DFT results

Calculations on W$_2$RuIr [No. 139] with SevenNet-l3i5 (machine-learned potential) yield a wavenumber of the lowest-lying optical phonon at the Brillouin zone centre (negative if imaginary) of 60.88 cm⁻¹.
Calculations on KRbLi$_2$I$_4$ [No. 38] with GGA-PBEsol (remark: doubtful: the cell and its end members may not have kept one structure) yield an energy of mixing ΔE$_{mix}$ (reference states: RbLiI$_2$ and KLiI$_2$, both in space group Cmcm) of 0.940 meV/atom.
With PET-OMAD-S (machine-learned potential), we obtain for Au$_2$CuSbS$_4$ [No. 121] an E$_{form}$ of 0.0 eV atom⁻¹.
Calculations on CuGeAsS [R3m] with PET-MAD-S 1.6 (machine-learned potential) yield a bulk elastic modulus of 69 GPa.
With DFT-LDA, we obtain for MgScNO [No. 123] (remark: doubtful: it includes the strain energy of another functional's geometry) an E$_{form}$ of -2.6 eV atom⁻¹.
Calculations on RbLi₂PBr₆ [R3̄] with PBE0 yield a calculated lowest direct band-gap energy E$_{dir}$ of 4.401 eV.
Calculations on Ca$_2$HfZrSbP$_3$ [No. 6] (-1% biaxial strain in the (001) plane) with r²SCAN yield a wavenumber of the lowest-lying optical phonon at the Brillouin zone centre (negative if imaginary) of 82.20 cm⁻¹.
Calculations on Ta₂NbMoP₄ [P3m1] with r²SCAN yield a DOS near E$_F$ (about ±0.2 eV) of 0.299 states/eV per atom.